DFT results

GaN<sub>2</sub>Sc in No. 156 by MACE-MPA-0 (machine-learned potential) -> energy of formation -0.98 eV/atom
In<sub>6</sub>TiW in No. 12 by GGA-PBE -> energy of formation 0.27 eV/atom
MnScVZr in No. 47 by GGA-PBE (remark: not the ground state) -> energy of formation 0.14 eV/atom
N<sub>2</sub>NbTa in No. 156 by LDA -> energy of formation -1.10 eV/atom
B<sub>2</sub>FeMnO<sub>6</sub> in No. 2 by PBE+U -> energy of formation -2.33 eV/atom
OsZr in No. 221 by GGA-PBE -> energy of formation -0.55 eV/atom
BaMgO<sub>6</sub>TiZr in No. 216 by MACE-MPA-0 (machine-learned potential) -> energy of formation -2.94 eV/atom
Co<sub>6</sub>FePt in No. 123 by RPBE (remark: doubtful: it includes the strain energy of another functional's geometry) -> energy of formation 0.01 eV/atom
Ho10MnIn3 in P63/mmc by GGA-PBE -> energy of formation -0.22 eV/atom
Si<sub>6</sub>Ta<sub>2</sub>Ti in No. 21 by PET-OMat-S (machine-learned potential) -> energy of formation -0.49 eV/atom
N<sub>3</sub>TiZr<sub>2</sub> in No. 71 by GGA-PBEsol -> energy of formation -1.91 eV/atom
SiSn<sub>7</sub> in No. 156 by PW91 (remark: doubtful: it includes the strain energy of another functional's geometry) -> energy of formation 0.09 eV/atom
ScTaC2 in R-3m by GGA-PBEsol -> energy of formation -0.75 eV/atom
Ag<sub>2</sub>BrCl in No. 38 by GGA-PBE (remark: doubtful: it includes the strain energy of another functional's geometry) -> energy of formation -0.36 eV/atom
Ag<sub>2</sub>BiGaO<sub>4</sub> in No. 164 by LDA -> energy of formation -1.11 eV/atom
TiCrRu2N2 in P4mm by LDA -> energy of formation -0.06 eV/atom